DFT results

DFT-r2SCAN gives MnPd₃ in P6₃/mmc an energy of formation of -0.34 eV/atom.
DFT-r2SCAN gives CaHfWO6 in P-31c an electron density of states mass of 2.7 m_e, an effective density of conduction states at 300 K of 1.1e+20 per cm³, a distance to the next conduction band of 0.03 eV, a hole mass of 4.8 m_e, a hole density of states mass of 10 m_e and an effective density of valence states at 300 K of 8.5e+20 per cm³.